Computed values

orthorhombic SrH₂F₄ (Fddd, no. 70) was studied in DFT-LDA, where its calculated Eg (direct) equals 7.050 eV.

monoclinic RbUO₃Cl (P2₁/m, no. 11) (+2% uniaxial strain along [100]) was studied in SOGGA11-X, where its calculated Eg (direct) equals 6.244 eV.

tetragonal AgNaIn₂Te₄ (I4̄2m, no. 121) was studied in evGW@r2SCAN, where its calculated Eg (direct) equals 1.257 eV.

trigonal Mg₂Hg₃ZnS₆ (P3m1, no. 156) (at 0.5 GPa) was studied in r2SCAN0, where its calculated Eg (direct) equals 2.378 eV.

cubic Ca₂AlTaO₆ (Fm3̄m, no. 225) was studied in DD-r2SCANH, where its calculated Eg (direct) equals 6.095 eV and its optical transition energy (median) equals 11.29 eV.

monoclinic Ag₂Al₂S₃Te (C2, no. 5) (+0.8% uniaxial strain along [001]) was studied in DFT (PBEsol), where its calculated Eg (direct) equals 1.448 eV.

tetragonal carbon tetrabromide (I4̄2m, no. 121) was studied in HSE06+D3, where its calculated Eg (direct) equals 4.278 eV.

Within mBJ, Pb3CdSe4 (I4/mmm) (at 4 GPa) is found to have a calculated Eg (direct) of 0.617 eV.